an unsupported (101) nanosheet comprising 8 cationic layers of orthorhombic Pca21-HfO2 (polar axis along c, 4 H2O adsorbed on each surface per 36 Å² cell) was studied in r2SCAN+rVV10 (remark: not checked against measurements; it may have no barrier to the lower form; only metastable), where its average bond length d_avg of O coordinated to 3 metal atoms at the surface with positive polarization charge equals 2.08 Å, its average net atomic charge (Bader) of oxygen with 3 cation neighbors at the polarization's positive face equals -1.31 e, its average cation–OH bond length for 1-fold coordinated OH on the positive polar surface equals 2.10 Å, its Bader charge averaged over OH species bonded to 1 cation at the surface with positive bound charge equals -0.69 e, its mean distance from OH to its 2 neighboring cations at the surface with positive polarization charge equals 2.13 Å and its average QTAIM charge of OH with 2 cation neighbors at the surface with positive polarization charge equals -0.68 e. Within r2SCAN+rVV10, a substrate-free film comprising 5 (111) cation planes of the cubic ZrO2 crystal (P-43m) (in-plane lattice relaxed, with areas as cut, bare, held to its symmetry) (remark: not checked against measurements; keeps its phase only while its symmetry is held) is found to have an average metal–oxygen bond distance for O bonded to 3 cations on the side with the higher vacuum level of 2.19 Å, a mean QTAIM charge of O coordinated by 3 cations at the surface with the higher vacuum level of -1.34 e, an average metal–oxygen bond distance for O bonded to 4 cations on the side with the higher vacuum level of 2.19 Å and a mean QTAIM charge of O coordinated by 4 cations at the surface with the higher vacuum level of -1.35 e. Within r2SCAN+rVV10, an unsupported (111) nanosheet comprising 5 cationic layers of orthorhombic Pca21-Hf0.5Zr0.5O2 (polar axis along c, alternating Hf and Zr planes, 4 H2O adsorbed per 45 Å² surface cell on each side) (remark: not checked against measurements) is found to have a mean M–(μ_3-O) bond distance on the face with negative bound charge of 2.11 Å, an average Bader charge of O bonded to 3 cations at the negative polar face of -1.32 e, a mean M–(μ_4-O) bond distance on the face with negative bound charge of 2.18 Å, an average Bader charge of O bonded to 4 cations at the negative polar face of -1.35 e, an average M–OH bond length for OH attached to 1 metal center at the P− surface of 2.07 Å and a mean net charge from Bader analysis of OH with 1 cation neighbour on the polarisation's negative face of -0.67 e.